Simulation summary

Calculations on monoclinic IrSb2 in P2_1/c (element: Sb) with r²SCAN+rVV10, harmonic yield a single-axis r.m.s. atomic displacement √⟨u²⟩ of Sb at T = 298 K (r2SCAN with van der Waals correction) of 0.063 angstrom.

With r²SCAN+rVV10, harmonic, we obtain for monoclinic tantalum diantimonide in C2/m (element: Sb) a single-axis r.m.s. atomic displacement √⟨u²⟩ of Sb at T = 298 K (r2SCAN with van der Waals correction) of 0.065 angstrom.